Q: What does r²SCAN+rVV10 give for Zn_2/β-Si3N4(10-10), NH2 density 4.5 nm⁻², NH density 4.5 nm⁻² (energetically preferred 3D or upright adsorption geometry)?
A: The shortest Zn-Zn distance within the cluster is 2.81 Å, the shortest distance to a surface H atom is 2.82 Å, the net Bader charge on the cluster is 0.02 e, the net Hirshfeld spin moment on the cluster is 0.0 μB and the adhesion energy against the free cluster frozen in this shape (positive if bound) is 0.39 eV.

Task: estimate the GGA-PBEsol result for a 5-atom Zn cluster on θ-TaN(0001), with a full layer of NH in the places of the next N (lowest heaped or upright form) (remark: an idealized termination).
Answer: shortest Zn-Zn distance within the cluster 2.56 Å, shortest distance to a surface N atom 2.02 Å, net Bader charge on the cluster 0.74 e, net Hirshfeld spin moment on the cluster 0.0 μB and adhesion energy against the free cluster frozen in this shape (positive if bound) 1.39 eV